hydroxylated (101) face of α-cristobalite SiO2 with 4.9 OH nm⁻² present as single silanols, band of the O-H stretch of weakly hydrogen-bonded OH bonded to Si (4 modes per cell), cell area 1.6 nm²
functional: r2SCAN+rVV10
remark: such values missed their lab check in r2SCAN+rVV10; rough for a hydrogen-bonded group
anharmonicity-corrected wavenumber (Morse model): 3495 cm^-1